{"formula": "Cs₂Sc₉Te₁₂", "sg": "P-31m, trigonal", "xc": "r2SCAN+rVV10", "magnetization M [μB/atom]": 0.00}